Ni2SeS3 (P-3m1) by r2SCAN+rVV10 -> elastic tensor component C11 202 GPa, elastic tensor component C12 66.6 GPa, elastic tensor component C13 34.3 GPa, elastic tensor component C33 42.4 GPa, elastic tensor component C44 16.8 GPa, elastic tensor component C14 13.4 GPa
AgAuTeS3 (P21/m) by r2SCAN meta-GGA -> elastic tensor component C11 29.4 GPa, elastic tensor component C12 25.0 GPa, elastic tensor component C13 26.9 GPa, elastic tensor component C22 64.0 GPa, elastic tensor component C23 29.8 GPa, elastic tensor component C33 106 GPa
La2PdPt (P21/m) by r2SCAN meta-GGA -> elastic tensor component C46 2.1 GPa
Tl2ZrSe3 (P21/m) by r2SCAN+rVV10 -> elastic tensor component C46 -10.8 GPa
La6Bi3SbTe2 (C2/m) by r2SCAN+rVV10 -> elastic tensor component C44 61.2 GPa, elastic tensor component C55 25.1 GPa, elastic tensor component C66 21.0 GPa, elastic tensor component C15 18.5 GPa, elastic tensor component C25 -9.8 GPa, elastic tensor component C35 -7.9 GPa
Sc8Ga2Sn (C2/m) by r2SCAN meta-GGA -> elastic tensor component C11 103 GPa, elastic tensor component C12 49.8 GPa, elastic tensor component C13 41.5 GPa, elastic tensor component C22 109 GPa, elastic tensor component C23 46.1 GPa, elastic tensor component C33 141 GPa
Y5AsTe5 (C2/m) by r2SCAN+rVV10 -> elastic tensor component C46 0.4 GPa
Cu2Ga2SeS3 (C2) by r2SCAN meta-GGA -> elastic tensor component C44 50.5 GPa, elastic tensor component C55 33.2 GPa, elastic tensor component C66 52.1 GPa, elastic tensor component C15 -13.2 GPa, elastic tensor component C25 0.4 GPa, elastic tensor component C35 14.6 GPa